First-principles data

GGA-PBEsol run on Ni3Mo in Pmmm finished: Hill-averaged Poisson ratio = 0.324, vL (polycrystal) = 6.250 km s⁻¹, isotropic aggregate VS = 3.191 km s⁻¹, Debye temperature ΘD from the average sound velocity = 470.9 K